Computed values

formula & method & remark & result \\
\hline
silicon aluminum yttrium oxynitride glass (Si0.57Al0.3Y0.13O1.087N0.466) & DFT-r2SCAN & a learned potential made the glass & static relative permittivity εr 8.29 \\
amorphous Si54K30P16 oxide & DFT-r2SCAN & a learned potential made the glass & static relative permittivity εr 5.56 \\
silicon yttrium oxynitride glass (Si0.65Y0.35O1.111N0.476) & r2SCAN with HSE06's shift & a learned potential made the glass & calculated Tauc gap 4.72 eV; index of refraction (n) for 633 nm light 1.854 \\
amorphous Ti80Zr20 oxide & r2SCAN with HSE06's shift & a learned potential made the glass & calculated Tauc gap 4.03 eV; index of refraction (n) for 633 nm light 2.399 \\
Si0.57K0.3B0.13O1.48 glass & r2SCAN+rVV10 & a learned potential made the glass & average bond length 2.130 angstrom; formation energy E_f -2.78 eV per atom \\
amorphous Sn65In25Ga10 oxide & r2SCAN with HSE06's shift & a learned potential made the glass & calculated Tauc gap 2.25 eV; index of refraction (n) for 633 nm light 2.081 \\
amorphous Zr60Si40 oxide & r2SCAN with HSE06's shift & a learned potential made the glass & calculated Tauc gap 5.50 eV; index of refraction (n) for 633 nm light 1.881 \\
silicon calcium oxynitride glass (Si0.69Ca0.31O0.759N0.621) & r2SCAN+rVV10 & a learned potential made the glass & mass density (ρ) 2.888 g/cm³; E-modulus 112 GPa; average cation coordination number 4.63; average bond length 1.997 angstrom; formation energy E_f -2.23 eV per atom \\
Co0.79B0.21 glass & DFT-r2SCAN & a learned potential made the glass & mass density (ρ) 8.355 g/cm³; average coordination number 12.2; average bond length 2.396 angstrom; formation energy E_f 0.0334 eV per atom \\
amorphous Ge28Te72 & r2SCAN+rVV10 & a learned potential made the glass & mass density (ρ) 5.438 g/cm³; E-modulus 20.8 GPa; average coordination number 2.65; formation energy E_f 0.0659 eV per atom \\
Al0.405Y0.36Si0.125La0.11O1.56 glass & a learned potential & - & mass density (ρ) 4.216 g/cm³; total atomic number density 75.03 atoms/nm³; average cation coordination number 5.412 \\
amorphous B48Zn27Al25 oxide & r2SCAN+rVV10 & a learned potential made the glass & mass density (ρ) 3.223 g/cm³; E-modulus 75.2 GPa; average cation coordination number 3.80; average bond length 1.694 angstrom; formation energy E_f -2.50 eV per atom \\
Ta0.55Bi0.31Ti0.14O2.12 glass & r2SCAN+rVV10 & a learned potential made the glass & mass density (ρ) 7.657 g/cm³; E-modulus 78.6 GPa; average cation coordination number 5.71; average bond length 2.078 angstrom; formation energy E_f -2.66 eV per atom \\
amorphous Si58B34Al8 oxide & r2SCAN+rVV10 & a learned potential made the glass & mass density (ρ) 2.173 g/cm³; E-modulus 52.1 GPa; average cation coordination number 3.67; average bond length 1.559 angstrom; formation energy E_f -2.83 eV per atom \\
amorphous As35Sb20Ge15Te30 & r2SCAN+rVV10 & a learned potential made the glass & mass density (ρ) 5.437 g/cm³; E-modulus 25.7 GPa; average coordination number 2.90; average bond length 2.654 angstrom; formation energy E_f 0.0781 eV per atom \\
Zr0.71Au0.19Cu0.1 glass & DFT-r2SCAN & a learned potential made the glass & mass density (ρ) 8.614 g/cm³; average coordination number 12.3; average bond length 3.097 angstrom; formation energy E_f -0.182 eV per atom \\
Ti0.71Pb0.2Nb0.09O1.85 glass & DFT-r2SCAN & a learned potential made the glass & static relative permittivity εr 31.7 \\
silicon boron oxynitride glass (Si0.85B0.15O0.627N0.866) & r2SCAN with HSE06's shift & a learned potential made the glass & calculated Tauc gap 4.73 eV; index of refraction (n) for 633 nm light 1.798 \\
amorphous Nb50Hf23La19Al8 oxide & r2SCAN+rVV10 & a learned potential made the glass & mass density (ρ) 5.808 g/cm³; E-modulus 91.7 GPa; average cation coordination number 6.11; average bond length 2.130 angstrom; formation energy E_f -3.26 eV per atom \\
S0.295Se0.295Ge0.22As0.19 glass & DFT-HSE06 & a learned potential made the glass & calculated electronic band gap ignoring tail states 2.44 eV \\
amorphous Si91Al9 oxynitride with 35% N & r2SCAN+rVV10 & a learned potential made the glass & mass density (ρ) 2.690 g/cm³; E-modulus 141 GPa; average cation coordination number 4.00; average bond length 1.687 angstrom; formation energy E_f -2.22 eV per atom \\
Ga0.78Zn0.22Ox glass & DFT-r2SCAN & a learned potential made the glass & static relative permittivity εr 12.0 \\
Ta0.61Ge0.39O2.3 glass & r2SCAN with HSE06's shift & a learned potential made the glass & calculated Tauc gap 4.94 eV; index of refraction (n) for 633 nm light 1.926 \\
Mg0.61Al0.39O1.2 glass & a learned potential & - & mass density (ρ) 2.920 g/cm³; total atomic number density 86.79 atoms/nm³; average cation coordination number 4.591 \\